Crystal & Symmetry & System & Theory & Remark & Result \\
\hline
tetragonal SrCuF$_{4}$ & I4/mcm, tetragonal & - & r²SCAN & - & calculated direct gap E$_{g}$^dir 2.57 eV \\
orthorhombic YRu$_{3}$P$_{4}$ & Pnnm, orthorhombic & - & r²SCAN+rVV10 & - & formation energy -0.56 eV per atom \\
Nd2NiHfAs2F4 & P3m1 & (11-20) surface, no spin & r²SCAN & - & γ$_{surf}$ 1.27 J m-2 \\
monoclinic HfSi$_{2}$N$_{4}$ & P2$_{1}$/c, monoclinic & - & r²SCAN+rVV10 & - & total magnetic moment per atom 0.00 μB/atom \\
NiB & Pmma & - & r²SCAN & - & total magnetic moment per atom 0.00 μB/atom \\
(010)-oriented orthorhombic Na$_{2}$CdTe$_{2}$ surface & Ibam, orthorhombic & - & r²SCAN+rVV10 & - & γ$_{surf}$ 0.28 J m-2 \\
orthorhombic ordered In$_{0.8}$Al$_{0.2}$N & Cmc2$_{1}$, orthorhombic & - & r²SCAN & - & density 6.43 g cm⁻³; formation energy with respect to competing phases 21 meV/atom; atomization energy per atom 4.10 eV per atom \\
tetragonal NbCrMnAl$_{5}$ & I4mm, tetragonal & double counting: fixed, bands: pbesol, kelvin: 600 & PBEsol+DMFT at 600 K with a fixed double counting, paramagnetic & - & DMFT-calculated electronic gap of the paramagnet 0.0 eV; maximum persistent local magnetic moment along one axis in the paramagnetic state (DMFT) 2.41 μ_B; maximum root-mean-square z component of the instantaneous local moment in DMFT 2.97 μ_B \\
SrTiCu & I4/mmm & - & r²SCAN & - & maximum local moment m$_{max}$ 0.08 μ_B; μ_0M_s 0.03 T; absolute value of the spin polarization at E$_{F}$ 2 % \\
triclinic Bi$_{2}$S$_{5}$ & P-1, triclinic & - & r²SCAN+rVV10 & - & formation energy -0.28 eV per atom \\
orthorhombic CaScCF & Pmmn, orthorhombic & - & r²SCAN & - & V/N 16.1 Å3/atom \\
triclinic Mg$_{4}$Co$_{8}$Si$_{16}$O$_{39}$(OCN)F$_{9}$ & P1, triclinic & - & r²SCAN+U+rVV10 & the magnetic order is undecided & total magnetic moment per atom 0.30 μB/atom \\
rhombohedral BiAl3O6 & R-3 & - & r²SCAN+rVV10 & - & density 5.67 g cm⁻³; formation energy with respect to competing phases 75 meV/atom; atomization energy per atom 5.89 eV per atom \\
monoclinic MgReN$_{3}$ & C2/c, monoclinic & - & HSE06 & - & calculated direct gap E$_{g}$^dir 2.78 eV \\
triclinic Bi$_{2}$ZnFeTe$_{5}$ & P-1, triclinic & - & r²SCAN+rVV10 & - & V/N 31.8 Å3/atom \\
Mg5CBi2 & I-4m2 & - & r²SCAN+rVV10 & - & density 5.18 g cm⁻³; formation energy with respect to competing phases 68 meV/atom; atomization energy per atom 2.86 eV per atom; Fermi-level density of states 0.11 per eV per atom \\
MoCrSi & Pnma & - & r²SCAN & - & formation energy -0.22 eV per atom \\
orthorhombic RbTlO$_{2}$ & Fdd2, orthorhombic & - & r²SCAN & - & density 6.95 g cm⁻³; atomization energy per atom 3.23 eV per atom \\
tetragonal silicon ditelluride (SiTe$_{2}$) & I-42d, tetragonal & - & r²SCAN+rVV10 & - & V/N 33.2 Å3/atom \\
monoclinic Ag$_{26}$W$_{7}$O$_{34}$ & P2, monoclinic & - & HSE06 & - & V/N 15.8 Å3/atom \\
Pt2IrO6 & Pmma & no spin & r²SCAN & - & density 11.59 g cm⁻³; atomization energy per atom 4.65 eV per atom; Fermi-level density of states 0.343 per eV per atom \\
Sr2Mo2O5 & Cmmm & - & r²SCAN & - & density 5.95 g cm⁻³; formation energy with respect to competing phases 127 meV/atom; atomization energy per atom 5.64 eV per atom; Fermi-level density of states 0.21 per eV per atom \\
orthorhombic BaCuTiTe$_{3}$ & Cmcm, orthorhombic & - & GGA-PBEsol & - & total magnetic moment per atom 0.16 μB/atom \\
Mg2MnSnO6 & P-1 & - & r²SCAN+U+rVV10 & - & formation energy -2.38 eV per atom \\